DFT results

aqueous cleavage of the Sn-O bond of Sn(CH3)(OH)2-OSn(OH)2CH3 (a cluster model of a tin-oxo resist) by H2O2 (keeping its O-O bond), plus 3 explicit H2O, etchant conc. 1 M, route beginning with attachment of the incoming group to the metal by ωB97M-V/C-PCM//B3LYP-D4 (remark: this method missed its lab check; the change with temperature is unreliable; the metal has fewer neighbors than in many solids, so may react far more easily than its film; the metal may hold too few waters; ωB97M-V's barriers on metals are below measured ones; forms with a further bridge, which can be much lower, were left out) => log10 of the Eyring rate constant per bond (s⁻¹) at 80 °C and 1 M etchant 9.7
dehydrated amorphous SiO2 surface exposing strained silicon atoms and bearing 1.4 free OH groups per square nanometer, Zr atom (bonded to 4 N, and to O of the surface) of intact adsorbed Zr(NEtMe)4, adsorbate coverage of 0.69 per nm² by HSE06 ΔSCF on r²SCAN+rVV10 geometries (remark: not checked against measurements; one small patch, and a learned potential made the glass; the surface is metastable, as it has a lower form; at best metastable, as a reacted form is lower; less sure for a transition metal in a compound) => core-level Zr 3d5/2 binding-energy shift (relative to Zr bonded to 4 N in gaseous Zr(NEtMe)4) 1.03 eV
a-Ga-Zn-O (cation ratio Ga:Zn = 1:5), Zn atom (bonded to 4 O; 3.18 Å from the defect) at an O vacancy (charge 0; the missing O was bonded to 1 Ga and 2 Zn; nearest metals Ga at 1.5 Å, Zn at 1.5 Å, Zn at 1.8 Å, Ga at 3.1 Å and Zn at 3.2 Å) by HSE06 on r²SCAN geometries (remark: such values missed their lab check; a learned potential made the glass) => electric quadrupole interaction constant C_Q(⁶⁷Zn) 42.1 MHz
the aqueous cleavage of the Sc-O bond of Sc(OH)2(H2O)-OSc(OH)2(H2O) (a cluster model of Sc2O3) by F⁻, 3 further explicit waters, etchant at 1 mol/L, a path on which the metal first binds the new group by r²SCAN-D4/SMD//B3LYP-D4 (remark: this method missed its lab check; the change with temperature is unreliable; the metal has fewer neighbors than in many solids, so may react far more easily than its film; the metal may hold too few waters; ωB97M-V's barriers on metals are below measured ones; forms with a further bridge, which can be much lower, were left out) => log10 of the Eyring rate constant per bond (s⁻¹) at 80 °C and 1 M etchant 9.1
a-In-Zn-O (cation ratio In:Zn = 2:1), O atom (bonded to 2 In and 1 Zn; 3.94 Å from the defect) at interstitial H (charge +1; as a hydroxyl; nearest metals In at 2.7 Å, In at 2.8 Å, Zn at 2.8 Å, In at 2.9 Å and In at 3.1 Å) by HSE06 on r²SCAN geometries (remark: such values missed their lab check; a learned potential made the glass) => C_Q (e²qQ/h) of ¹⁷O 4.50 MHz
one Co adatom on 0.25 ML N/Cu(111) by r²SCAN+rVV10 (remark: the adatom is metastable, as it's lower once it enters or rearranges the surface; functionals disagree on its spin; the added element's arrangement is assumed) => adatom–N bond length (shortest) at the most stable site 1.79 angstrom, height above the topmost atom of the clean surface at the most stable adsorption site 0.75 angstrom, Bader partial charge at the energetically preferred site 0.89 e, adatom spin moment magnitude (Hirshfeld) at the preferred adsorption site 2.18 Bohr magnetons
orthorhombic antimony selenide, interstitial Ar atom (Ar(i)) by r²SCAN+rVV10 with HSE06 band edges (remark: the carriers may be the host's own; a lower state may be missing; a further charge may be stable) => minimum stable charge state 0.00 e
aminated monoclinic HfO2(001), with 3.8 bridging NH2 and 3.8 bridging OH per nm², surface N atom (bonded to 2 H and Hf, and to O of the adsorbate; 0.6 Å above the adsorbate-free surface's top heavy atom) beside adsorbed atomic O, coverage 0.95 per nm² by HSE06 ΔSCF on r²SCAN+rVV10 geometries (remark: its lab check passed, but had no case like this; the surface is metastable, as it has a lower form; at best metastable, as a reacted form is lower; a bond of the surface opens) => N 1s binding energy (referenced to the vacuum level of the adsorbate-free surface, calibrated to one measured line) 405.34 eV